Calculations on Cl incorporated on the Se sublattice (Cl_Se) in NaSe in P6_3/mmc, No. 194 (on 1 of 16 sublattice sites) with DD-r2SCANH (remark: doubtful) yield a calculated width of the largest electronic gap close to E_F of 1.263 eV.
Calculations on the (11-20) surface of Co3Ag in P-6m2 (7.7 Å film) with r2SCAN yield a mean density of states in a window of roughly ±0.2 eV centred on E_F of 0.697 states/eV per atom, a spin polarization near E_F of -54.68 % and a maximum site-projected spin moment of 2.105 μ_B.
With rev-vdW-DF2, we obtain for a neutral Te vacancy (V_Te) (site 4 of 4) in Mo2TaSe2Te4 in P3m1, No. 156 (36-atom supercell, referenced to the pure elements) an energy of formation of 2.66 eV.
With optPBE-vdW, we obtain for a neutral Sr vacancy (V_Sr) in Ag9Mg2Sr in R-3m, No. 166 (periodic cell with 48 atoms) a mean density of states in a window of roughly ±0.4 eV centred on E_F of 0.315 states/eV per atom.
Calculations on a neutral Ag antisite on the Ni site (Ag_Ni) in In2AgNi3 in P-6m2, No. 187 (periodic cell with 36 atoms) with PBEsol yield a mean density of states in a window of roughly ±0.4 eV centred on E_F of 0.672 states/eV per atom.
With PBEsol+DMFT, we obtain for a (110) surface slab of Ti2CO (with a thickness of about 8 Å) a calculated energy gap of 0.00 eV.
Calculations on Zn substituting for Cd in Cd2MnSbO6 in C2/m (1 in 8) with AM05 (remark: not the ground state; doubtful: it includes the strain energy of another functional's geometry) yield a substitution energy E_sub of -0.28 eV.
With optB88-vdW, we obtain for a (010)-oriented BiCuS2 surface in Fdd2, No. 43 (9.7 Å thick film) (remark: doubtful: it includes the strain energy of another functional's geometry) a γ_surf of 0.30 J/m2.
Calculations on a neutral Sc vacancy (V_Sc) (8-fold site) in Ag3PdSc4 in P4/mmm, No. 123 (periodic cell with 32 atoms) with r2SCAN+D3(BJ) yield a mean density of states in a window of roughly ±0.4 eV centred on E_F of 0.796 states/eV per atom.
With r2SCAN+rVV10, we obtain for a (10-10)-oriented PbPdLa surface in P-62m, No. 189 (13.4 Å thick film) a work function Φ of 2.97 eV.
Calculations on Pd7Pt2 in P-62m, No. 189 with HISS yield a calculated energy gap of 0.00 eV.
Calculations on a free-standing 2D crystal of TaTe3 in P2_1/m, No. 11 (layer number N = 1) with r2SCAN+D3(BJ) yield an avg. NN distance r_NN of 2.854 Å, a thickness between the outermost atoms of 7.541 Å, a length of lattice vector a of 3.707 Å and a lattice parameter b of 13.28 Å.
With HSE06, we obtain for chalcopyrite CuBSe2 a formation enthalpy of -0.24 eV atom⁻¹.
With vdW-DF2, we obtain for Al substituting for Pt in PtTe in R-3m (1 in 14) a mean density of states in a window of roughly ±0.4 eV centred on E_F of 0.494 states/eV per atom.
With vdW-DF-cx, we obtain for MgCdZn2O4 in Pmm2 a calculated width of the largest electronic gap close to E_F of 0.846 eV and a calculated gap between the highest occupied and lowest unoccupied levels of 0.846 eV.
Calculations on a (100)-oriented Cu6Pt2Mn surface in C2/m, No. 12 (15.8 Å thick film) with PBEsol (remark: not the ground state) yield an avg. NN distance r_NN of 2.524 Å, a film thickness t from the outermost nuclear positions of 14.97 Å and a closest atom–atom distance of 2.494 Å.